clean (111) facet of Cu, reaction AlH3(NMe3) → AlH3* + NMe3* (AlH3(NMe3) = trihydrido(trimethylamine)aluminium) at a full inhibitor layer of butanethiol (bound by BuSH → C4H9S* + ½ H2; 6.1 per nm²), 1.48 nm² surface unit cell by optB88-vdW//r2SCAN+rVV10 (remark: not checked against measurements; includes a rearrangement of the surface; other bonds change too; the inhibitors move aside, over an unknown barrier) => final-state energy with products adsorbed, relative to reactants at infinite separation -0.34 eV